With rev-vdW-DF2, we obtain for C substituting for one Si atom at a depth of 3.0 Å in Si-terminated NiSi2(111) (structural relaxation displaces carbon from the site) (remark: a whole plane shifted sideways, so it may depend on the slab's size) a height of C above the clean surface's top atoms of -2.05 Å, a displacement of C from the lattice site of 1.51 Å, a distance from C to the nearest Si of 1.91 Å, a distance from C to the nearest Ni of 1.98 Å, a Bader charge of C of -1.80 e and a largest displacement of a host atom of 0.56 Å.

Calculations on C substituting for one Si atom at a depth of 3.2 Å in Si-terminated Mo3Si(110) (structural relaxation displaces carbon from the site) with rev-vdW-DF2 yield a height of C above the clean surface's top atoms of -2.13 Å, a displacement of C from the lattice site of 1.16 Å, a distance from C to the nearest Mo of 1.95 Å, a Bader charge of C of -1.12 e and a largest displacement of a host atom of 0.34 Å.

With rev-vdW-DF2, we obtain for the transition state for diffusion of C into the stepped Ir(211) surface (1.4 C atoms/nm², between its most stable site on the surface and that up to 2.15 Å deep) a height of C above the clean surface's top atoms of -0.60 Å, a distance from C to the nearest Ir of 1.84 Å and a Bader charge of C of -0.38 e.

Calculations on substitutional C at the W site 3.1 Å below the Si-terminated (112) surface of tetragonal WSi2 (structural relaxation displaces carbon from the site) with rev-vdW-DF2 (remark: a host atom moved far off its site; metastable, as a structure with a displaced host atom lies lower) yield a height of C above the clean surface's top atoms of -2.98 Å, a displacement of C from the lattice site of 1.25 Å, a distance from C to the nearest Si of 1.84 Å, a Bader charge of C of -2.35 e and a largest displacement of a host atom of 1.24 Å.

Calculations on interstitial C in the Rh(100) subsurface (1.7 C atoms/nm², lowest-energy site 2.15–4.3 Å below the surface) with rev-vdW-DF2 yield a height of C above the clean surface's top atoms of -3.68 Å, a distance from C to the nearest Rh of 2.00 Å and a Bader charge of C of -0.52 e.

Calculations on C in place of one Al atom 4.7 Å below the Al-terminated θ-CuAl2(001) surface (C relaxes off the site) with rev-vdW-DF2 yield a height of C above the clean surface's top atoms of -5.93 Å, a displacement of C from the lattice site of 1.38 Å, a distance from C to the nearest Al of 2.00 Å, a distance from C to the nearest Cu of 2.31 Å, a Bader charge of C of -2.41 e and a largest displacement of a host atom of 0.51 Å.

Calculations on C in place of one Ti atom 4.0 Å below the Al-terminated Al3Ti(110) surface (C relaxes off the site) with rev-vdW-DF2 yield a height of C above the clean surface's top atoms of -5.28 Å, a displacement of C from the lattice site of 1.80 Å, a distance from C to the nearest Ti of 1.98 Å, a distance from C to the nearest Al of 1.98 Å, a Bader charge of C of -2.64 e and a largest displacement of a host atom of 0.21 Å.

With rev-vdW-DF2, we obtain for the C_Ni defect 1.4 Å beneath the Al-terminated (100) surface of NiAl (structural relaxation displaces carbon from the site) a height of C above the clean surface's top atoms of 0.60 Å, a displacement of C from the lattice site of 1.96 Å, a distance from C to the nearest Al of 2.00 Å, a Bader charge of C of -2.75 e and a largest displacement of a host atom of 0.24 Å.

Calculations on the CoSi2(110) slab with one C atom substituted at the Co site 3.8 Å below its Co/Si-terminated surface with rev-vdW-DF2 yield a height of C above the clean surface's top atoms of -4.13 Å, a displacement of C from the lattice site of 0.34 Å, a distance from C to the nearest Si of 2.06 Å, a Bader charge of C of -2.10 e and a largest displacement of a host atom of 0.19 Å.

Calculations on C substituting for one Si atom at a depth of 0.4 Å in Si-terminated TaSi2(10-12) (structural relaxation displaces carbon from the site) with rev-vdW-DF2 yield a height of C above the clean surface's top atoms of -0.69 Å, a displacement of C from the lattice site of 1.82 Å, a distance from C to the nearest Si of 1.94 Å, a distance from C to the nearest Ta of 2.07 Å, a Bader charge of C of -1.86 e and a largest displacement of a host atom of 0.25 Å.

With rev-vdW-DF2, we obtain for one carbon atom replacing a host atom 4.0 Å beneath the (111) face of ferromagnetic nickel (structural relaxation displaces carbon from the site) a height of C above the clean surface's top atoms of -4.91 Å, a displacement of C from the lattice site of 1.62 Å, a distance from C to the nearest Ni of 1.81 Å, a Bader charge of C of -0.59 e, a change in the slab's magnetic moment of -2.9 μB and a largest displacement of a host atom of 0.10 Å.

With rev-vdW-DF2, we obtain for C substituting for one Si atom at a depth of 4.4 Å in Si-terminated C54 TiSi2(111) (indexed with a < b < c, C off-site after relaxation) (remark: the clean surface is partly reconstructed) a height of C above the clean surface's top atoms of -5.94 Å, a displacement of C from the lattice site of 1.57 Å, a distance from C to the nearest Si of 1.95 Å, a distance from C to the nearest Ti of 2.39 Å, a Bader charge of C of -2.21 e and a largest displacement of a host atom of 0.33 Å.

With rev-vdW-DF2, we obtain for substitutional C on the Rh site 3.3 Å below the Si-terminated (011) surface of MnP-type RhSi (lattice constants ordered b < a < c, carbon displaced from the site upon relaxation) (remark: a whole plane shifted sideways, so it may depend on the slab's size) a height of C above the clean surface's top atoms of -3.53 Å, a displacement of C from the lattice site of 1.02 Å, a distance from C to the nearest Si of 1.86 Å, a distance from C to the nearest Rh of 2.22 Å, a Bader charge of C of -2.36 e and a largest displacement of a host atom of 1.17 Å.

Calculations on interstitial C in the subsurface of Ni/Si-terminated NiSi(111) (axes b < a < c, 1.3 C atoms/nm², most stable site up to 2.15 Å deep) with rev-vdW-DF2 (remark: a host atom moved far off its site) yield a height of C above the clean surface's top atoms of -0.60 Å, a distance from C to the nearest Si of 1.89 Å, a distance from C to the nearest Ni of 2.01 Å and a Bader charge of C of -1.21 e.

With rev-vdW-DF2, we obtain for the C_Ta defect 4.0 Å beneath the Al-terminated (110) surface of Al3Ta (structural relaxation displaces carbon from the site) a height of C above the clean surface's top atoms of -2.63 Å, a displacement of C from the lattice site of 1.85 Å, a distance from C to the nearest Al of 1.96 Å, a distance from C to the nearest Ta of 2.13 Å, a Bader charge of C of -2.61 e and a largest displacement of a host atom of 0.18 Å.

With rev-vdW-DF2, we obtain for C substituting for one Si atom at a depth of 5.6 Å in Si-terminated ZrSi2(021) (axes c < a < b) a height of C above the clean surface's top atoms of -5.54 Å, a displacement of C from the lattice site of 0.35 Å, a distance from C to the nearest Si of 2.04 Å, a Bader charge of C of -1.88 e and a largest displacement of a host atom of 0.26 Å.

With rev-vdW-DF2, we obtain for C/CoSi(100) (Co–Si-terminated surface) (C at 1.3 at./nm², strongest binding site) a height of C above the clean surface's top atoms of -0.12 Å, a distance from C to the nearest Si of 1.81 Å, a distance from C to the nearest Co of 1.96 Å and a Bader charge of C of -1.77 e.

Calculations on one carbon atom incorporated on the rhodium sublattice of RhAl at 0.2 Å below the Al/Rh-terminated (110) face (structural relaxation displaces carbon from the site) with rev-vdW-DF2 yield a height of C above the clean surface's top atoms of 0.16 Å, a displacement of C from the lattice site of 1.39 Å, a distance from C to the nearest Rh of 1.94 Å, a distance from C to the nearest Al of 2.05 Å, a Bader charge of C of -1.67 e and a largest displacement of a host atom of 0.27 Å.

With rev-vdW-DF2, we obtain for one carbon atom incorporated on the scandium sublattice of Al3Sc at 4.9 Å below the Al/Sc-terminated (111) face (structural relaxation displaces carbon from the site) a height of C above the clean surface's top atoms of -3.77 Å, a displacement of C from the lattice site of 2.00 Å, a distance from C to the nearest Al of 2.01 Å, a distance from C to the nearest Sc of 2.19 Å, a Bader charge of C of -2.88 e and a largest displacement of a host atom of 0.11 Å.

Calculations on W(100) with one W atom 1.5 Å below the surface replaced by C (structural relaxation displaces carbon from the site) with rev-vdW-DF2 (remark: metastable, as a structure with a displaced host atom lies over 1 eV lower) yield a height of C above the clean surface's top atoms of 0.29 Å, a displacement of C from the lattice site of 1.77 Å, a distance from C to the nearest W of 2.07 Å, a Bader charge of C of -1.35 e and a largest displacement of a host atom of 0.49 Å.

Calculations on C substituting for one Si atom in the top layer of Si/Ti-terminated TiSi(210) (axes b < c < a) with rev-vdW-DF2 yield a height of C above the clean surface's top atoms of -0.50 Å, a displacement of C from the lattice site of 0.51 Å, a distance from C to the nearest Si of 2.05 Å, a distance from C to the nearest Ti of 2.17 Å, a Bader charge of C of -1.82 e and a largest displacement of a host atom of 0.35 Å.

Calculations on carbon replacing one host atom in the outermost plane of the titanium (0001) surface (structural relaxation displaces carbon from the site) with rev-vdW-DF2 (remark: magnetic, but relaxed without spin; a whole plane shifted sideways, so it may depend on the slab's size) yield a height of C above the clean surface's top atoms of -0.94 Å, a displacement of C from the lattice site of 1.40 Å, a distance from C to the nearest Ti of 2.09 Å, a Bader charge of C of -1.89 e and a largest displacement of a host atom of 0.74 Å.

With rev-vdW-DF2, we obtain for the saddle point for C migration into the Nb(110) surface (C at 1.6 at./nm², between its strongest binding sites on the surface and within 2.15 Å below it) a height of C above the clean surface's top atoms of -0.32 Å, a distance from C to the nearest Nb of 2.04 Å and a Bader charge of C of -1.50 e.

Calculations on atomic C on the Ta(110) surface (1.6 C atoms/nm², most stable site) with rev-vdW-DF2 yield a height of C above the clean surface's top atoms of 0.33 Å, a distance from C to the nearest Ta of 2.05 Å and a Bader charge of C of -1.63 e.

With rev-vdW-DF2, we obtain for substitutional C on the Ta site 3.7 Å below the N-terminated ε-TaN(10-11) surface (structural relaxation displaces carbon from the site) (remark: metastable, as a structure with a displaced host atom lies over 1 eV lower) a height of C above the clean surface's top atoms of -2.96 Å, a displacement of C from the lattice site of 1.38 Å, a distance from C to the nearest N of 1.45 Å, a Bader charge of C of 0.08 e and a largest displacement of a host atom of 0.26 Å.

Calculations on C_Si in δ-Ni2Si(100) (Ni termination, depth 3.5 Å) (indexed with b < a < c) with rev-vdW-DF2 yield a height of C above the clean surface's top atoms of -3.28 Å, a displacement of C from the lattice site of 0.80 Å, a distance from C to the nearest Ni of 1.83 Å, a Bader charge of C of -0.63 e and a largest displacement of a host atom of 0.43 Å.

Calculations on C in place of one Si atom in the top plane of the Si/Ti-terminated Ti5Si3(0001) surface with rev-vdW-DF2 yield a height of C above the clean surface's top atoms of -0.48 Å, a displacement of C from the lattice site of 0.69 Å, a distance from C to the nearest Ti of 2.09 Å, a Bader charge of C of -1.75 e and a largest displacement of a host atom of 0.52 Å.